Within MACE-MPA-0 (machine-learned potential), Sc2Pd8Zn2In3Ga [Immm] (remark: doubtful: it relaxed to a cell whose proportions differ from the given one's by over 8%) is found to have an E_f of -0.66 eV/atom.
K2SiH6 [P-3m1, #164] was studied in DFT (PBEsol), where its E_f equals -0.20 eV/atom.
Ag2GeTe3 [Imm2, #44] was studied in HSE06 hybrid DFT (remark: doubtful: it includes the strain energy of another functional's geometry), where its E_f equals -0.14 eV/atom.
Within DFT-LDA, Ti3Nb2Al2 [R-3m, #166] (remark: doubtful: it includes the strain energy of another functional's geometry) is found to have an E_f of -0.21 eV/atom.
Ti3MoGa2 [Cmmm] was studied in SG4 (remark: doubtful: it includes the strain energy of another functional's geometry), where its E_f equals -0.49 eV/atom.
Hf2TiSe4Te2 [Cm, #8] was studied in HSE06+D3(BJ) (remark: doubtful: it includes the strain energy of another functional's geometry), where its E_f equals -1.24 eV/atom.
TaNb3As2P2 [C2, #5] was studied in SevenNet-l3i5 (machine-learned potential), where its E_f equals -0.82 eV/atom.
Nb3Ru [Cmcm, #63] was studied in DFT (PBEsol), where its E_f equals -0.20 eV/atom.